Calculated properties

Q: What does PBE0@PBE give for LiNbO3-type zinc metastannate (space group R3c) (uniaxially strained by -2% along [11-20])?
A: The calculated band gap is 3.8 eV.
Experimentally, unstrained ZnSnO3 (R3c) has a band gap of 3.4 eV.

Q: What does GW (G0W0 from LDA) give for BaTiO2S (space group Pmm2) (remark: doubtful: the step to a band edge, which was taken from another method's bands, may not hold here)?
A: The calculated band gap is 3.0 eV.